{"compound": "Si2H2Cl4", "space_group": "#14", "method": "r2SCAN+D3(BJ)", "volume [Å³ per atom]": 23.0}